Relaxed structures from a DFT study of RhCl adsorbed on Si-terminated MnP-type RhSi(011) (axes b < a < c) precovered with 15.2 Si per nm²

They can include metastable forms and reference structures, such as a clean host or a free molecule. Learned potentials proposed many of the starting structures, and made any amorphous part.

A slab (ClRh49Si72), relaxed in rev-vdW-DF2 with the first 48 atoms held:
122
Lattice="13.2151 0 0 -5.5688 11.9845 0 0 0 25" pbc="T T F"
Si 12.645 1.027 6
Si 5.431 1.414 6
Si 7.949 4.023 6
Si 0.735 4.41 6
Si 3.253 7.019 6
Si 9.255 7.406 6
Si -1.443 10.016 6
Si 4.559 10.403 6
Rh 10.353 0.718 6.726
Rh 1.421 2.201 6.726
Rh 5.657 3.714 6.726
Rh 9.94 5.197 6.726
Rh 0.961 6.71 6.726
Rh 5.244 8.194 6.726
Rh -3.735 9.707 6.726
Rh 0.548 11.19 6.726
Rh 3.475 0.243 6.992
Rh 7.711 1.756 6.992
Rh -1.221 3.239 6.992
Rh 3.015 4.752 6.992
Rh 7.298 6.235 6.992
Rh -1.681 7.748 6.992
Rh 2.602 9.231 6.992
Rh 6.838 10.744 6.992
Si 3.701 2.543 7.718
Si 9.702 2.93 7.718
Si -0.995 5.539 7.718
Si 5.006 5.926 7.718
Si 7.524 8.535 7.718
Si 0.31 8.922 7.718
Si 2.828 11.531 7.718
Si -4.386 11.918 7.718
Si 0.161 2.173 8.795
Si 6.162 2.559 8.795
Si 8.68 5.169 8.795
Si 1.466 5.556 8.795
Si 3.984 8.165 8.795
Si -3.23 8.552 8.795
Si -0.712 11.161 8.795
Si 5.289 11.548 8.795
Rh 6.848 0.35 9.521
Rh 11.084 1.863 9.521
Rh 2.152 3.346 9.521
Rh 6.388 4.859 9.521
Rh -2.544 6.343 9.521
Rh 1.692 7.856 9.521
Rh 5.975 9.339 9.521
Rh -3.004 10.852 9.521
Rh 4.231 1.404 9.824
Rh 8.446 2.925 9.813
Rh -0.471 4.398 9.775
Rh 3.758 5.916 9.775
Rh 8.051 7.399 9.79
Rh -0.953 8.903 9.782
Rh 3.36 10.403 9.778
Rh 7.582 11.92 9.78
Si 1.049 10.096 10.446
Si 9.086 0.731 10.495
Si 1.943 1.076 10.504
Si 4.427 3.71 10.495
Si 10.463 4.077 10.484
Si -0.288 6.694 10.525
Si 5.758 7.071 10.49
Si 8.241 9.719 10.455
Si 11.645 0.749 11.579
Si 0.955 3.376 11.58
Si 6.942 3.726 11.635
Si 9.437 6.338 11.598
Si 2.219 6.731 11.556
Si 4.766 9.35 11.602
Si -2.464 9.757 11.624
Si 5.665 0.367 11.65
Rh 2.437 9.039 12.199
Rh -1.345 3.096 12.322
Rh 2.951 4.587 12.326
Rh 7.102 6.051 12.333
Rh 6.773 10.514 12.297
Rh -1.763 7.519 12.381
Rh 8.794 8.503 12.434
Rh 3.292 0.083 12.463
Rh 7.617 1.545 12.489
Rh 9.199 4.064 12.548
Rh -0.214 10.012 12.502
Rh 4.074 11.506 12.475
Rh 0.659 1.104 12.585
Rh 4.953 2.561 12.559
Rh 0.299 5.562 12.595
Rh 4.482 7.126 12.577
Si 10.021 1.787 13.274
Si 2.673 2.352 13.312
Si 5.235 4.863 13.33
Si -2.079 5.341 13.265
Si 0.603 7.849 13.299
Si 6.531 8.26 13.322
Si -4.268 10.815 13.308
Si 1.834 11.165 13.424
Si 3.118 8.258 14.313
Si -0.766 1.908 14.423
Si -1.01 11.223 14.404
Si 1.824 4.463 14.51
Si 6.582 1.421 14.697
Si -0.509 4.199 14.723
Si 3.508 6.02 14.816
Si 7.106 6.129 14.765
Si -2.031 7.638 14.842
Si 6.668 10.387 14.76
Si 2.568 0.364 14.941
Si 9.063 4.871 14.9
Si 9.121 8.674 14.901
Si 4.598 11.391 14.868
Si 8.571 2.622 15.018
Si 4.869 2.913 15.107
Si -0.167 9.062 15.169
Rh 0.922 11.285 15.689
Si 10.542 1.488 15.843
Si 2.895 10.083 15.789
Si 2.643 2.569 15.874
Si -2.128 5.51 15.918
Si 6.956 8.235 15.881
Si -4.465 10.765 15.906
Si 5.353 5.047 15.954
Cl 5.292 0.242 17.514

A slab (ClRh49Si72), relaxed in rev-vdW-DF2 with the first 48 atoms held:
122
Lattice="13.2151 0 0 -5.5688 11.9845 0 0 0 25" pbc="T T F"
Si 12.645 1.027 6
Si 5.431 1.414 6
Si 7.949 4.023 6
Si 0.735 4.41 6
Si 3.253 7.019 6
Si 9.255 7.406 6
Si -1.443 10.016 6
Si 4.559 10.403 6
Rh 10.353 0.718 6.726
Rh 1.421 2.201 6.726
Rh 5.657 3.714 6.726
Rh 9.94 5.197 6.726
Rh 0.961 6.71 6.726
Rh 5.244 8.194 6.726
Rh -3.735 9.707 6.726
Rh 0.548 11.19 6.726
Rh 3.475 0.243 6.992
Rh 7.711 1.756 6.992
Rh -1.221 3.239 6.992
Rh 3.015 4.752 6.992
Rh 7.298 6.235 6.992
Rh -1.681 7.748 6.992
Rh 2.602 9.231 6.992
Rh 6.838 10.744 6.992
Si 3.701 2.543 7.718
Si 9.702 2.93 7.718
Si -0.995 5.539 7.718
Si 5.006 5.926 7.718
Si 7.524 8.535 7.718
Si 0.31 8.922 7.718
Si 2.828 11.531 7.718
Si -4.386 11.918 7.718
Si 0.161 2.173 8.795
Si 6.162 2.559 8.795
Si 8.68 5.169 8.795
Si 1.466 5.556 8.795
Si 3.984 8.165 8.795
Si -3.23 8.552 8.795
Si -0.712 11.161 8.795
Si 5.289 11.548 8.795
Rh 6.848 0.35 9.521
Rh 11.084 1.863 9.521
Rh 2.152 3.346 9.521
Rh 6.388 4.859 9.521
Rh -2.544 6.343 9.521
Rh 1.692 7.856 9.521
Rh 5.975 9.339 9.521
Rh -3.004 10.852 9.521
Rh 4.217 1.4 9.824
Rh 8.435 2.925 9.808
Rh -0.479 4.395 9.773
Rh 3.758 5.928 9.777
Rh 8.065 7.403 9.791
Rh -0.946 8.912 9.809
Rh 3.357 10.4 9.775
Rh 7.582 11.915 9.785
Si 5.794 7.065 10.434
Si 9.082 0.739 10.477
Si 1.941 1.061 10.526
Si 4.432 3.708 10.49
Si 10.453 4.079 10.481
Si -0.285 6.695 10.541
Si 8.251 9.717 10.469
Si 1.059 10.076 10.482
Si 5.608 0.393 11.611
Si 11.637 0.748 11.573
Si 0.916 3.362 11.567
Si 9.439 6.349 11.611
Si 2.196 6.757 11.589
Si 4.775 9.345 11.578
Si -2.461 9.769 11.649
Si 6.891 3.745 11.659
Rh -1.365 3.097 12.328
Rh 2.898 4.549 12.264
Rh 7.092 6.047 12.34
Rh 2.492 9.076 12.29
Rh 6.767 10.509 12.303
Rh 4.471 7.061 12.439
Rh -1.757 7.53 12.423
Rh 4.097 11.518 12.438
Rh 3.282 0.078 12.537
Rh 7.614 1.56 12.524
Rh 9.169 4.05 12.532
Rh 8.793 8.511 12.462
Rh -0.209 10.03 12.549
Rh 0.632 1.098 12.587
Rh 4.917 2.566 12.601
Rh 0.287 5.568 12.623
Si 1.798 11.23 13.204
Si 9.999 1.793 13.283
Si 2.619 2.363 13.331
Si -2.108 5.327 13.256
Si 6.51 8.247 13.288
Si -4.27 10.813 13.326
Si 5.09 4.918 13.369
Si 0.648 7.859 13.392
Si 3.459 7.972 14.306
Si -0.821 1.903 14.448
Si 1.819 4.597 14.42
Si 6.221 1.391 14.515
Si -0.79 11.415 14.5
Si -0.534 4.202 14.723
Si 6.619 10.411 14.746
Si 7.003 6.132 14.77
Si -2.209 7.627 14.818
Si 8.354 2.508 14.945
Si 8.917 4.789 14.867
Si 4.539 11.401 14.88
Si 2.614 0.333 14.955
Si 8.956 8.664 14.962
Si 2.607 10.079 15.077
Si 4.67 2.952 15.177
Si -0.471 9.178 15.234
Rh 1.541 8.04 15.633
Si 10.409 1.528 15.841
Si 2.417 2.563 15.835
Si 3.097 6.027 15.769
Si -2.245 5.474 15.864
Si 6.751 8.234 15.866
Si -4.512 10.79 15.912
Si 5.266 5.043 15.962
Cl 2.156 6.255 17.705

A slab (ClRh49Si72), relaxed in rev-vdW-DF2 with the first 48 atoms held:
122
Lattice="13.2151 0 0 -5.5688 11.9845 0 0 0 25" pbc="T T F"
Si 12.645 1.027 6
Si 5.431 1.414 6
Si 7.949 4.023 6
Si 0.735 4.41 6
Si 3.253 7.019 6
Si 9.255 7.406 6
Si -1.443 10.016 6
Si 4.559 10.403 6
Rh 10.353 0.718 6.726
Rh 1.421 2.201 6.726
Rh 5.657 3.714 6.726
Rh 9.94 5.197 6.726
Rh 0.961 6.71 6.726
Rh 5.244 8.194 6.726
Rh -3.735 9.707 6.726
Rh 0.548 11.19 6.726
Rh 3.475 0.243 6.992
Rh 7.711 1.756 6.992
Rh -1.221 3.239 6.992
Rh 3.015 4.752 6.992
Rh 7.298 6.235 6.992
Rh -1.681 7.748 6.992
Rh 2.602 9.231 6.992
Rh 6.838 10.744 6.992
Si 3.701 2.543 7.718
Si 9.702 2.93 7.718
Si -0.995 5.539 7.718
Si 5.006 5.926 7.718
Si 7.524 8.535 7.718
Si 0.31 8.922 7.718
Si 2.828 11.531 7.718
Si -4.386 11.918 7.718
Si 0.161 2.173 8.795
Si 6.162 2.559 8.795
Si 8.68 5.169 8.795
Si 1.466 5.556 8.795
Si 3.984 8.165 8.795
Si -3.23 8.552 8.795
Si -0.712 11.161 8.795
Si 5.289 11.548 8.795
Rh 6.848 0.35 9.521
Rh 11.084 1.863 9.521
Rh 2.152 3.346 9.521
Rh 6.388 4.859 9.521
Rh -2.544 6.343 9.521
Rh 1.692 7.856 9.521
Rh 5.975 9.339 9.521
Rh -3.004 10.852 9.521
Rh 4.218 1.403 9.824
Rh 8.437 2.919 9.815
Rh -0.481 4.388 9.765
Rh 3.763 5.928 9.782
Rh 8.05 7.4 9.798
Rh -0.93 8.933 9.807
Rh 3.362 10.404 9.793
Rh 7.584 11.916 9.796
Si 9.098 0.73 10.498
Si 1.947 1.061 10.526
Si 4.435 3.71 10.491
Si 10.455 4.069 10.471
Si -0.273 6.684 10.494
Si 5.769 7.071 10.473
Si 8.245 9.722 10.468
Si 1.067 10.088 10.47
Si 5.627 0.446 11.601
Si 11.649 0.739 11.579
Si 0.928 3.364 11.565
Si 9.395 6.318 11.592
Si 2.228 6.741 11.568
Si 4.787 9.35 11.607
Si -2.459 9.803 11.641
Si 6.894 3.752 11.651
Rh -1.365 3.085 12.31
Rh 2.916 4.56 12.276
Rh -1.765 7.508 12.29
Rh 2.465 9.074 12.293
Rh 7.074 6.051 12.355
Rh 8.824 8.498 12.436
Rh 6.803 10.51 12.352
Rh 7.654 1.587 12.532
Rh 9.168 4.056 12.526
Rh 4.466 7.106 12.532
Rh 4.125 11.52 12.507
Rh 3.315 0.105 12.571
Rh 0.657 1.105 12.59
Rh 4.938 2.58 12.62
Rh 0.277 5.534 12.624
Rh -0.209 10.077 12.573
Si 0.497 7.89 13.118
Si 1.8 11.268 13.141
Si 10.028 1.818 13.304
Si 2.637 2.375 13.334
Si -2.122 5.325 13.256
Si 6.541 8.252 13.309
Si -4.228 10.829 13.336
Si 5.094 4.935 13.388
Si -0.759 1.924 14.439
Si 1.834 4.638 14.427
Si 3.102 7.918 14.355
Si 6.253 1.431 14.527
Si -0.74 11.472 14.558
Si -0.517 4.214 14.732
Si 7.028 6.133 14.797
Si -1.766 7.524 14.753
Si -3.817 8.691 14.84
Si 6.746 10.294 14.836
Si 8.895 4.736 14.874
Si 4.745 11.464 14.919
Si 2.654 0.373 14.98
Si 8.383 2.461 15.001
Si 2.854 10.138 15.003
Si 4.707 3.006 15.2
Rh 0.592 7.238 15.263
Si 0.406 9.535 15.34
Si 2.45 2.615 15.848
Si -2.244 5.452 15.849
Si 3.085 6.073 15.797
Si 10.498 1.584 15.883
Si 7.267 8.203 15.931
Si -4.354 10.732 15.92
Si 5.274 5.098 16.007
Cl 2.057 6.349 17.65

A slab (ClRh49Si72), relaxed in rev-vdW-DF2 with the first 48 atoms held:
122
Lattice="13.2151 0 0 -5.5688 11.9845 0 0 0 25" pbc="T T F"
Si 12.645 1.027 6
Si 5.431 1.414 6
Si 7.949 4.023 6
Si 0.735 4.41 6
Si 3.253 7.019 6
Si 9.255 7.406 6
Si -1.443 10.016 6
Si 4.559 10.403 6
Rh 10.353 0.718 6.726
Rh 1.421 2.201 6.726
Rh 5.657 3.714 6.726
Rh 9.94 5.197 6.726
Rh 0.961 6.71 6.726
Rh 5.244 8.194 6.726
Rh -3.735 9.707 6.726
Rh 0.548 11.19 6.726
Rh 3.475 0.243 6.992
Rh 7.711 1.756 6.992
Rh -1.221 3.239 6.992
Rh 3.015 4.752 6.992
Rh 7.298 6.235 6.992
Rh -1.681 7.748 6.992
Rh 2.602 9.231 6.992
Rh 6.838 10.744 6.992
Si 3.701 2.543 7.718
Si 9.702 2.93 7.718
Si -0.995 5.539 7.718
Si 5.006 5.926 7.718
Si 7.524 8.535 7.718
Si 0.31 8.922 7.718
Si 2.828 11.531 7.718
Si -4.386 11.918 7.718
Si 0.161 2.173 8.795
Si 6.162 2.559 8.795
Si 8.68 5.169 8.795
Si 1.466 5.556 8.795
Si 3.984 8.165 8.795
Si -3.23 8.552 8.795
Si -0.712 11.161 8.795
Si 5.289 11.548 8.795
Rh 6.848 0.35 9.521
Rh 11.084 1.863 9.521
Rh 2.152 3.346 9.521
Rh 6.388 4.859 9.521
Rh -2.544 6.343 9.521
Rh 1.692 7.856 9.521
Rh 5.975 9.339 9.521
Rh -3.004 10.852 9.521
Rh 3.362 10.408 9.732
Rh 4.227 1.401 9.831
Rh 8.439 2.924 9.804
Rh -0.474 4.403 9.782
Rh 3.764 5.925 9.772
Rh 8.053 7.401 9.799
Rh -0.949 8.91 9.808
Rh 7.584 11.916 9.789
Si 1.033 10.111 10.448
Si 9.07 0.733 10.476
Si 1.95 1.064 10.524
Si 4.445 3.708 10.482
Si 10.456 4.08 10.482
Si 5.759 7.061 10.513
Si 8.25 9.718 10.468
Si -0.286 6.7 10.55
Si 5.642 0.377 11.643
Si 11.662 0.747 11.577
Si 0.929 3.37 11.572
Si 6.914 3.73 11.65
Si 9.449 6.349 11.614
Si 2.22 6.731 11.57
Si 4.804 9.329 11.562
Si -2.436 9.785 11.657
Rh 2.475 9.063 12.068
Rh 2.934 4.549 12.23
Rh -1.352 3.105 12.333
Rh 6.777 10.507 12.33
Rh 7.102 6.051 12.351
Rh -1.743 7.531 12.433
Rh 8.816 8.515 12.446
Rh 4.106 11.483 12.413
Rh 3.298 0.093 12.545
Rh 7.63 1.526 12.535
Rh 9.176 4.038 12.525
Rh 0.65 1.107 12.591
Rh 4.942 2.571 12.598
Rh 0.314 5.574 12.623
Rh 4.465 7.127 12.634
Rh -0.178 10.047 12.577
Si 10.008 1.766 13.247
Si 2.644 2.384 13.33
Si -2.097 5.327 13.265
Si 6.575 8.243 13.344
Si -4.252 10.827 13.324
Si 1.889 11.129 13.349
Si 5.16 4.909 13.377
Si 0.72 7.892 13.373
Si 3.409 8.664 14.182
Si -0.826 1.853 14.423
Si 1.846 4.594 14.444
Si 6.233 1.402 14.521
Si -0.782 11.44 14.52
Si -0.514 4.166 14.713
Si 7.094 6.076 14.79
Si 6.615 10.336 14.794
Si 9.006 4.74 14.888
Si -2.08 7.638 14.858
Si 9.101 8.702 14.923
Si 4.422 11.109 14.88
Si 2.61 0.386 14.956
Si 8.403 2.455 14.955
Si 3.414 6.268 15.003
Si 4.727 3.013 15.187
Si -0.346 9.211 15.238
Rh 1.712 8.026 15.625
Si 2.265 10.35 15.702
Si 10.409 1.323 15.78
Si 2.478 2.631 15.857
Si -2.167 5.474 15.879
Si 6.981 8.188 15.903
Si -4.485 10.804 15.91
Si 5.274 5.13 15.977
Cl 0.75 6.364 17.049
